HSE run on alpha-zinc(II) chloride finished: theoretical band gap = 5.49 eV
HSE run on (PCl₄)(SeCl₅) [P4/nmm] finished: theoretical band gap = 1.53 eV